Calculated properties

We ran PET-OMat-S (machine-learned potential) on a phosphorus dopant on a silicon site (PSi) (site 2 of 3) in NbSi₃C₄ (P3m1) (1-in-12 replacement) and found that its ΔE_sub is 0.6 eV. When a sheet of Al2InGaTeSe3 is calculated with DFT-LDA (remark: doubtful), the E_vac − E_CBM is 4.2 eV. We ran r²SCAN on a nitrogen dopant on an oxygen site (NO) (next to 1 W) in α-WO₃ (P4/ncc) (with 8.33% nitrogen) and found that its net spin magnetisation per cell is 1 Bohr magnetons. When In₂AlPAs₂ (Cm) is calculated with DFT-LDA, the ΔH_f is -0.3 eV per atom. When Pb₃SSeTe(100) (I4mm) (8.7 Å thick film) is calculated with GGA-PBEsol, the surface energy σ is 0.2 J m⁻². We ran LAK on ReW₃S₆Se₂ (P3m1) and found that its magnetization M is 0.1 μB/atom. We ran GGA-PBEsol on a neutral Cd vacancy (site 2 of 2) in Cd3ZnS4 (P-42m) (under -0.5% of biaxial strain in the (001) plane, 32-atom cell) (remark: doubtful: the moment doesn't fit the electron count, so bands are partly filled on this k-mesh) and found that its net spin magnetisation per cell is 0.888 Bohr magnetons and its largest atomic spin magnetic moment is 0.090 Bohr magnetons. When SrCu₂Ga(112̄0) (R3̄m) (8.5 Å thick film) is calculated with r²SCAN, the vacuum work function is 3.6 eV. We ran GGA-PBE on Ga substituting for Al in C15 CaAl2 (Fd-3m) (1 in 16) and found that its DOS within ~0.4 eV of E_F is 0.499 states/eV per atom. We ran GGA-PBEsol on c-BN(110) (3.8 Å thick film) and found that its E_vac − E_CBM is 5.9 eV. Experiment gives BN (cubic, F-43m) an electron affinity of -0.3 eV. We ran DFT-LDA on a (112̄0) slab of GeTe (thickness: approx. 8 Å) and found that its E_vac − E_CBM is 4.3 eV. We ran GGA-PBEsol on In₆P₃Sb₂As (Cm) (remark: doubtful) and found that its Θ_D (elastic) is 226.7 K.